Simulation summary

a free-standing (-111) film of 6 cation layers cut from monoclinic (P21/c) Hf0.5Zr0.5O2, Hf and Zr in alternate planes, 2×1 cell, bare / r2SCAN+rVV10 (remark: this method missed its lab check) / (d_1,2 − d_bulk)/d_bulk for cation planes numbered from the surface (mean over both sides of the slab) 0.5 % / (d_2,3 − d_bulk)/d_bulk for cation planes numbered from the surface (mean over both sides of the slab) 0.2 % / (d_3,4 − d_bulk)/d_bulk for cation planes numbered from the surface (mean over both sides of the slab) 0.2 %
a free-standing (011) film of 6 cation layers cut from polar orthorhombic (Pca21) ZrO2, polar axis c, with 3 H2O taken up on each face and 1 × (H⁺ taken off on the positive face and H⁺ added on the negative face) per 38 Å² cell / r2SCAN+rVV10 (remark: not checked against measurements) / percentage change from bulk in the separation of cation layers 1 and 2 (labelled from the positively polarised face) -7.0 % / percentage change from bulk in the separation of cation layers 2 and 3 (labelled from the positively polarised face) 3.2 % / percentage change from bulk in the separation of cation layers 3 and 4 (labelled from the positively polarised face) -1.1 % / percentage change from bulk in the separation of cation layers 4 and 5 (labelled from the positively polarised face) 1.1 % / percentage change from bulk in the separation of cation layers 5 and 6 (labelled from the positively polarised face) -4.3 %